First-principles data

Q: What does r2SCAN meta-GGA give for InCdCsF6 [Imma, no. 74]?
A: The avg. Bader charge (Cs) is 0.95 e, the avg. Bader charge (Cd) is 1.51 e, the avg. Bader charge (In) is 2.20 e and the avg. Bader charge (F) is -0.78 e.

Q: What does r2SCAN meta-GGA give for Pd2BaGe3 [Cmcm, no. 63]?
A: The avg. Bader charge (Ba) is 1.31 e, the avg. Bader charge (Pd) is -0.50 e and the avg. Bader charge (Ge) is -0.10 e.